Simulation summary

We ran DFT (r2SCAN) on TaVO5 [P-1] and found that its E$_{form}$ is -2.77 eV atom⁻¹.
When monoclinic Cd$_{2}$HgZn$_{3}$S$_{6}$ [Pm] is calculated with DFT (PBEsol), the E$_{form}$ is -0.63 eV atom⁻¹.
We ran DFT (r2SCAN) on cubic ZnGaBi [F$\bar{4}$3m] and found that its E$_{form}$ is 0.13 eV atom⁻¹.
When tetragonal RbCaCl$_{3}$ [P4/mbm] is calculated with DFT (PBEsol), the E$_{form}$ is -2.32 eV atom⁻¹.
We ran hybrid DFT (HSE06) on monoclinic ordered LiIn$_{2}$BiSe$_{0.5}$S$_{1.5}$ [C2] and found that its E$_{form}$ is -0.62 eV atom⁻¹.
We ran DFT (r2SCAN) on tetragonal MgBeSnPbP$_{4}$ [I$\bar{4}$] and found that its E$_{form}$ is -0.23 eV atom⁻¹.
When monoclinic ordered BaNiSi$_{0.25}$Ge$_{1.75}$ [Cm] is calculated with N12 (remark: doubtful: it includes the strain energy of another functional's geometry), the E$_{form}$ is -0.44 eV atom⁻¹.
We ran hybrid DFT (HSE06) on orthorhombic Al$_{3}$As$_{2}$Sb [Pmn2$_{1}$] and found that its E$_{form}$ is -0.49 eV atom⁻¹.